Calculated properties

When cubic barium zirconium tantalum oxide Ba2ZrTaO6 (space group Fm-3m) is calculated with HSEsol+SOC, the density of states within about 0.2 eV of the Fermi level is 0.172 states/eV per atom.